r2SCAN+rVV10 gives a Cl atom (bonded to Bi; one of 3 alike) of gaseous bismuth trichloride (BiCl3) (one molecule in free space) a r(Cl-Bi) of 2.43 Å.